Computed values

Q: What does DFT (PBEsol) give for Ru8SiGe3 (#6)?
A: The formation energy per atom is -0.19 eV per atom.

Q: What does DFT (r2SCAN) give for a substitutional Zn impurity at the Ge site (ZnGe) in Heusler MnCo2Ge (1 of 8 replaced)?
A: The lattice parameter a is 5.679 Å, the average of the 8 shortest interatomic distances from the doping site is 2.493 Å and the change in average atomic volume is -0.327 %.